First-principles data

Calculations on the reaction MoO2(acac)* → MoO2* + acac* on Mo(110) (acac: acetylacetonate) with rev-vdW-DF2 (remark: the barrier may be too low, as DFT didn't follow the whole path; an earlier saddle may be higher) yield a Mo–C distance in the transition state, breaking bond of 3.12 angstrom, a TS imaginary mode frequency with a frozen slab (absolute value) of 40 cm⁻¹, a q_Bader(ads) at the TS of -2.56 e and a ZPE(TS) − ZPE(reactant state) of 0.04 eV.